Simulation summary

baddeleyite-type hafnia, fluorine–hydrogen complex (Fᵢ–Hᵢ), charge +1, C1 symmetry, local vibrational mode: the highest of 3, mainly a stretch of O-H by RPBE at r2SCAN's lattice => harmonic vibrational wavenumber 3488 cm-1
otherwise H-covered Si(001)-2×1, band of the Si-H stretch of SiH bonded to Ge and two Si (one mode per cell) at the reacting site after the step GeH4(g) → GeH3* + H* (at the two atoms of one dimer (bare Si and bare Ge)), 2.4 nm² cell by rev-vdW-DF2 (remark: the product may have lower forms) => ω_harm 2078 cm-1
wurtzite gallium(III) nitride (P6₃mc, #186), calcium–hydrogen complex (Ca_Ga–Hᵢ), charge 0, Cs symmetry, local vibrational mode: the highest of 4, mainly a stretch of N-H by RPBE at r2SCAN's lattice => harmonic vibrational wavenumber 3337 cm-1
β-silicon nitride, carbon–oxygen complex (C_N–Oᵢ), charge +2, C1 symmetry, local vibrational mode: the 2nd highest of 2, in a phonon gap by HSE06 at r2SCAN's lattice (remark: its lab check passed, but had no case like this; may lie within the host's longitudinal optical band) => harmonic vibrational wavenumber 778 cm-1
α-cristobalite SiO₂(101) surface with 4.9 single silanol groups per nm², band of the O-H stretch of weakly hydrogen-bonded OH bonded to Hf and Si (one mode per cell) at the reacting site after the step Hf-O-H* + HfCl4 → Hf-O-HfCl3* + HCl (earlier: HfCl4 binds at O-H and loses Cl as HCl, then H2O replaces the grafted group's Cl with OH, releasing HCl (three times)), 1.6 nm² cell by r2SCAN+rVV10 (remark: such values missed their lab check in r2SCAN+rVV10; the product may have lower forms) => ω_harm 3543 cm-1, harmonic frequency of the deuterated isotopologue (D replacing H) 2580 cm-1
otherwise hydrogen-terminated Ge(110) surface, band of the wag of PH2 bonded to Ge (one mode per cell) at the reacting site after the step PH3(g) → PH2* + H* (at two bonded surface atoms (bare Ge and bare Ge)), 1.4 nm² cell by PBEsol (remark: the product may have lower forms) => ω_harm 607 cm-1
diamond(111), with one H on each top C atom, band of the symmetric Mo-O stretch of O bonded to Mo (one mode per cell) at the reacting site after the step C-H* + MoO2Cl2 → C-MoO2Cl* + HCl, 0.9 nm² cell by PBEsol (remark: the product may have lower forms) => ω_harm 1001 cm-1
α-Al2O3 (R-3c), C on Al's site next to Hf on Al's site, charge +2, C3 symmetry, local vibrational mode: the highest of 2, 2-fold degenerate by PBEsol at r2SCAN's lattice (remark: its lab check passed, but had no case like this) => harmonic vibrational wavenumber 1395 cm-1